Calculated properties

| crystal | system | functional | remark | energy of the transition state relative to the neutral site alone and a free H atom [eV] |
|---|---|---|---|---|
| near-interfacial V_O in an amorphous Al2O3/SiO2 bilayer, both layers amorphous | 6.1 Å into the amorphous SiO2 from interface 1, total charge 0, reaction: among the atoms of Si-Si + a free H atom, a step that forms Si-H | LC-ωPBE | one path at one site in one model; a more direct path may be much lower; not checked against measurements | 0.11 |
| V_O near the SiO2/Al0.25Ga0.75N interface on the polar faces of Al0.25Ga0.75N | 5.9 Å into the amorphous SiO2 from interface 1, the metal face, (0001), of Al0.25Ga0.75N against SiO2, total charge 0, reaction: among the atoms of Si-Si + a free H atom, a step that forms Si-H | RPBE | one path at one site in one model; a more direct path may be much lower; a doubtful saddle; no saddle lies above both ends; not checked against measurements | 0.29 |